DFT results

HfSiO₄ (hafnium silicate) in I4₁/amd, V_{O}–La_{Hf} complex, charge +2, spin 1/2, about C1 symmetry, nucleus: O with 1 Si at 1.65 Å and 2 Hf at 2.10 to 2.88 Å, with the most spin by HSE (remark: the defect's images may have set the spin's place) → p-projected spin magnetization within the atom's PAW sphere 0.496 electrons
amorphous 1:4:1 indium-gallium-zinc oxide, O atom (bonded to 1 In and 3 Ga; 3.73 Å from the defect) at interstitial H (charge +1; as a hydroxyl; nearest metals Zn at 2.4 Å, Ga at 2.5 Å, Ga at 2.5 Å, In at 2.7 Å and In at 2.8 Å) by LAK on r2SCAN geometries (remark: such values missed their lab check; a learned potential made the glass) → ¹⁷O quadrupolar coupling constant C_Q 2.81 MHz
Ge-substituted 2H-MoS₂ (P63/mmc, 2.08% of S replaced, N_Ge = 7.7×10²⁰ cm⁻³), bulk layered crystal, periodic array of neutral dopants, at the undoped r2SCAN+rVV10 lattice, no spin-orbit coupling by HSE06 on r2SCAN+rVV10 geometries (remark: not checked against measurements) → computed band gap E_g of the undoped host 1.489 eV, computed gap between occupied and unoccupied bands of the doped supercell at the sampled k-points 0.543 eV
bare (0001)-oriented β-Si₃N₄ surface, band of the umbrella of CH3 bonded to two Si (mixed with the rock of CH3 bonded to two Si; one mode per cell) at the reacting site after the step SiMe3(NMe2) → SiMe3* + NMe2*, 1.5 nm² cell by r2SCAN+rVV10 (remark: such values missed their lab check in r2SCAN+rVV10; the product may have lower forms) → ν̃_harm 982 cm^-1, vibrational wavenumber in the harmonic approximation with hydrogen exchanged for deuterium 786 cm^-1
Ga-Zn-O in the amorphous phase (Ga:Zn at. ratio 2:1), O atom (bonded to 3 Ga and 1 Zn; 2.94 Å from the defect) at interstitial H (charge -1; as H on metal; nearest metals Ga at 1.5 Å, Zn at 2.4 Å, Ga at 2.5 Å, Ga at 2.9 Å and Ga at 3.3 Å) by HSE06 on r2SCAN geometries (remark: such values missed their lab check; a learned potential made the glass; usually not the lowest form at this charge; the sign means little, as η is near 1) → ¹⁷O quadrupolar coupling constant C_Q -1.73 MHz
polar Pca2₁ phase of Hf₀.₅Zr₀.₅O₂ with 6.25 cat.% Mg and 12.5 cat.% Nb, stress-free, one quasi-random Hf13Zr13Nb4Mg2O64 cell, uniform polarization reversal with the polar and spacer layers swapping roles by r²SCAN (remark: not checked against measurements) → switching barrier E_b 40.1 meV per formula unit, end-point energy difference of the switching path (final minus initial) at fixed dopant arrangement 1.0 meV per formula unit, c-axis spontaneous polarization, half the polarization change on switching 50.6 μC cm⁻²
TiO₂(001) (anatase, hydroxylated, terminal OH at 4.7 nm⁻²), surface Ti atom (bonded to 5 O, and to Cl of the adsorbate; 1.6 Å below the adsorbate-free surface's top heavy atom; one of 3 alike) beside intact adsorbed ZrCl4, coverage 0.78 per nm² by PBEsol ΔSCF on r2SCAN+rVV10 geometries (remark: its lab check passed, but had no case like this; the real surface's full reconstruction is left out; less sure, as electrons probably drifted into a level that the hole pulls down; less sure for a transition metal in a compound) → Ti 2p3/2 binding energy shift relative to the substrate peak -0.16 eV
[CH3][N]1[SiH]2[N]([CH3])[C]12[CH3] adsorbed on Ni/Si-terminated NiSi(010) (axes b < a < c) by rev-vdW-DF2 (remark: a pose with a barely broken bond is lower; some starts fell apart, so it may be short-lived) → change in zero-point energy upon adsorption 0.05 eV, total net Bader charge summed over the adsorbate atoms -0.66 e, Δφ on adsorption at 1.16 nm² per adsorbate -0.90 eV, largest harmonic frequency of the adsorbed species 3033 cm^-1
antipolar orthorhombic Pbca ZrO₂ with a tin cation fraction of 6.25%, clamped to the polar phase's (001) plane at 0% biaxial strain, in its own lowest orientation, one quasi-random Zr30Sn2O64 cell by r2SCAN+rVV10 → unit-cell volume per cation site 33.55 Å³, mean biaxial stress (tension positive) -0.2 GPa
otherwise clean AlN(10-10), reaction Al(CH3)3(g) + NH2* → NH(Al(CH3)2)* + CH4(g) (exchange with a surface group; the two bonds swap partners) at a surface Al atom, a neighbouring N bears H, 1.23 nm² cell by transition-state theory on rev-vdW-DF2//r2SCAN+rVV10 (remark: not checked against measurements) → log10 of the reaction rate per free site in s⁻¹ from the gas at 1 Torr and 1100 °C 0.4, log10 of the reaction rate per free site in s⁻¹ from the gas at 1 Torr and 1350 °C 0.3, log10 of the reaction rate per free site in s⁻¹ from the gas at 1 Torr and 1600 °C 0.2, log k (base 10, s⁻¹) referenced to the adsorbed state, T = 1100 °C 7.8, log k (base 10, s⁻¹) referenced to the adsorbed state, T = 1350 °C 8.7, log k (base 10, s⁻¹) referenced to the adsorbed state, T = 1600 °C 9.3
ordered Sc₀.₁₂₅Al₀.₈₇₅N in Cm, point defect K_{Sc}, an ordered alloy by HSE → zero-phonon line energy E_ZPL for capture of an electron by the defect with charge -1 2.91 eV, reorganisation energy λ for electron capture by a centre of charge -1 0.89 eV, ⟨ħω⟩ (e⁻ capture, initial q = -1) 72 meV, Huang–Rhys factor S (lower bound, electron capture, q = -1) 12.4, classical activation energy for non-radiative electron capture by a centre of charge -1 1.15 eV, emission peak energy for radiative electron capture in charge state -1 2.03 eV
wurtzite ZnO doped with 25% Be on the cation sites, (0001) film at 0% biaxial strain, one quasi-random Zn36Be12O48 cell, uniform polarization reversal through the layered hexagonal structure by r2SCAN+rVV10 (remark: not checked against measurements) → switching barrier E_b 235.7 meV per formula unit, end-point energy difference of the switching path (final minus initial) at fixed dopant arrangement -3.1 meV per formula unit, c-axis spontaneous polarization, half the polarization change on switching 92.6 μC cm⁻²
alpha-quartz silica in P3₂21, S_{O}–S_{O} complex, in its lowest form at each charge by r²SCAN (remark: its two charges lie on unlike sites or axes; not checked against measurements) → (+/0) charge transition level above the VBM 1.49 eV, pressure derivative of the (+1/0) level position above the valence-band maximum 57 meV/GPa, linear pressure coefficient of E_CBM − ε(+1/0) 36 meV/GPa
hexagonal La2O3 in P-3m1, Zr on La's site, charge 0, spin 1/2, about Cs symmetry, nucleus: O with 1 Zr at 2.17 Å and 3 La at 2.47 to 2.59 Å, 2.17 Å from the atom with the most spin by r2SCAN on HSE06 geometries (remark: this charge is never the stable one) → C_Q(¹⁷O) -0.65 MHz, Voronoi atomic spin population ρ 0.018 electrons
H-covered In₀.₅Ga₀.₅P(001) 2×2 surface, loss peak (mostly the P-H stretch of PH bonded to Ga, In and P) in the infrared difference spectrum (after less before, reacting groups only, field normal to the surface, 20 cm-1 line width) of the step PH3(g) + H* → PH2* + H2(g) (at a surface P atom; with one H on each dimer), 1.3 nm² cell by r2SCAN+rVV10 (remark: not checked against measurements; the product may have lower forms) → I_IR lost per cell (one line of equal height) 1.8 km/mol
hydroxylated monoclinic HfO₂ (001) with a bridging OH density of 7.6 nm⁻², reaction O-Zr(C5H5)(NMe2)2* + H2O → O-Zr(C5H5)(NMe2)(OH)* + HNMe2 (co-reactant's ligand exchange; following O-H* + ZrCp(NMe2)3 → O-Zr(C5H5)(NMe2)2* + HNMe2; the grafted Zr is bonded to two O and one OH of the surface), 1.06 nm² cell by rev-vdW-DF2//r2SCAN+rVV10 (remark: not checked against measurements) → adsorption energy E_ads of the reactant (negative = exothermic) -0.84 eV, ΔE from infinitely separated reactants to infinitely separated products -0.43 eV, overall reaction energy at the most favourable site found (isolated reactants → isolated products) -1.22 eV, reaction energy from isolated reactants to adsorbed products (before desorption) -1.08 eV, desorption energy of the gas-phase product 0.65 eV